{"formula": "Sn2GeSiO8", "sg": "Cmm2, No. 35", "case": "ε_biax = +3% in the (010) plane", "xc": "rigid-ion Morse (force field)", "lowest optical phonon at the zone centre (negative if imaginary) [cm⁻¹]": -69.25}
{"formula": "NaGaTe2", "sg": "I4/mcm", "xc": "DFT-PBEsol", "lowest optical phonon at the zone centre (negative if imaginary) [cm⁻¹]": 60.59}
{"formula": "rock salt barium monosulfide", "sg": "Fm-3m, No. 225", "case": "-2% uniaxial deformation along [001]", "xc": "DFT-PBE", "lowest optical phonon at the zone centre (negative if imaginary) [cm⁻¹]": 130.5, "mean electronic relative permittivity": 4.841, "experimental value": "unstrained BaS (rock-salt, Fm-3m): electronic permittivity = 4.64"}
{"formula": "PbSi4C5", "sg": "R3m, No. 160", "xc": "GFN1-xTB (tight binding)", "lowest optical phonon at the zone centre (negative if imaginary) [cm⁻¹]": 78.59}
{"formula": "Ga3AsSb2", "sg": "I-4m2, No. 119", "xc": "DFT-PBE", "lowest optical phonon at the zone centre (negative if imaginary) [cm⁻¹]": 51.62}
{"formula": "In4GaNSb4", "sg": "Cm", "xc": "MACE-MPA-0 (machine-learned potential)", "lowest optical phonon at the zone centre (negative if imaginary) [cm⁻¹]": 37.87}
{"formula": "nickelous bromide", "case": "2D sheet", "xc": "DFT-PBE", "lowest optical phonon at the zone centre (negative if imaginary) [cm⁻¹]": 98.28}
{"formula": "bismuth scandium oxide", "sg": "I4/mcm, No. 140", "xc": "MACE-MPA-0 (machine-learned potential)", "lowest optical phonon at the zone centre (negative if imaginary) [cm⁻¹]": -200.5}
{"formula": "BiGaO3", "sg": "P63/mmc, No. 194", "xc": "SevenNet-l3i5 (machine-learned potential)", "lowest optical phonon at the zone centre (negative if imaginary) [cm⁻¹]": 51.64}
{"formula": "wurtzite cadmium(II) telluride", "sg": "P63mc, No. 186", "case": "ε_biax = +2% in the (0001) plane", "xc": "DFT-PBE", "lowest optical phonon at the zone centre (negative if imaginary) [cm⁻¹]": 28.77}
{"formula": "cristobalite-like boron orthophosphate", "xc": "PBE+D3(BJ)-ATM", "lowest optical phonon at the zone centre (negative if imaginary) [cm⁻¹]": 231.0}
{"formula": "ScTlS2", "sg": "P63/mmc, No. 194", "case": "ε_biax = +2% in the (10-10) plane", "xc": "DFT (r2SCAN)", "lowest optical phonon at the zone centre (negative if imaginary) [cm⁻¹]": 29.45, "mean electronic relative permittivity": 7.776, "long-wavelength refractive index (mean over directions)": 2.789}
{"formula": "In3Al2P4Sb", "sg": "P1, No. 1", "case": "keeping the In3Al2As4Sb lattice", "xc": "DFT-PBEsol", "lowest optical phonon at the zone centre (negative if imaginary) [cm⁻¹]": 58.03}
{"formula": "1T-TiSe2", "sg": "P-3m1", "case": "-1% biaxial strain in the (0001) plane", "xc": "PBE+D3(BJ)", "lowest optical phonon at the zone centre (negative if imaginary) [cm⁻¹]": 140.5}
{"formula": "2H-tungsten(IV) selenide", "sg": "P63/mmc, No. 194", "case": "ε_biax = +1.6% in the (0001) plane", "xc": "PBE+D3(BJ)", "lowest optical phonon at the zone centre (negative if imaginary) [cm⁻¹]": 24.90, "mean electronic relative permittivity": 13.22, "long-wavelength refractive index (mean over directions)": 3.635, "experimental value": "unstrained WSe2 (P63/mmc): refractive index = 4.5"}
{"formula": "BN", "sg": "Fmm2", "case": "-3% uniaxial strain along [010]", "xc": "GFN1-xTB (tight binding)", "lowest optical phonon at the zone centre (negative if imaginary) [cm⁻¹]": 633.3}
{"formula": "Sn2InTaO6", "sg": "P4/mmm, No. 123", "xc": "MACE-MPA-0 (machine-learned potential)", "lowest optical phonon at the zone centre (negative if imaginary) [cm⁻¹]": -220.3}
{"formula": "CdI2-type magnesium diiodide", "xc": "PBE+D4", "lowest optical phonon at the zone centre (negative if imaginary) [cm⁻¹]": 66.44, "mean electronic relative permittivity": 4.340, "long-wavelength refractive index (mean over directions)": 2.083, "birefringence (extraordinary less ordinary index)": -0.119}
{"formula": "Zn2PbBi", "sg": "Pm", "xc": "DFT-PBEsol", "lowest optical phonon at the zone centre (negative if imaginary) [cm⁻¹]": 52.92}
{"formula": "tungstia", "sg": "Pm-3m, No. 221", "case": "keeping the ReO3 lattice", "xc": "PET-MAD-S 1.6 (machine-learned potential)", "lowest optical phonon at the zone centre (negative if imaginary) [cm⁻¹]": -214.4}
{"formula": "SnSi3C2Ge2", "sg": "Cmm2, No. 35", "xc": "PET-OMAD-S (machine-learned potential)", "lowest optical phonon at the zone centre (negative if imaginary) [cm⁻¹]": 63.79}
{"formula": "PbSrSn2O6", "sg": "P4/mmm, No. 123", "xc": "SevenNet-0 (machine-learned potential)", "lowest optical phonon at the zone centre (negative if imaginary) [cm⁻¹]": -92.21}
{"formula": "Ba3SrTi2O8", "sg": "Amm2", "xc": "MACE-MPA-0 (machine-learned potential)", "lowest optical phonon at the zone centre (negative if imaginary) [cm⁻¹]": -134.4}
{"formula": "4H-zinc monosulfide", "xc": "DFT-PBEsol", "lowest optical phonon at the zone centre (negative if imaginary) [cm⁻¹]": 52.21, "mean electronic relative permittivity": 6.029, "long-wavelength refractive index (mean over directions)": 2.455, "birefringence (extraordinary less ordinary index)": 0.013, "experimental value": "ZnS (phase not stated): electronic permittivity = 5.13 (single crystal, square of refractive index extrapolated to long wavelength, prism refraction), refractive index = 2.4 (at 532 nm); ZnS (wurtzite, P63mc): size of the birefringence = 0.02"}